DFT results

* Ni3Sb in No. 221, (111)-oriented surface: r²SCAN r2SCAN E_ads(H2S, molecular) -0.31 eV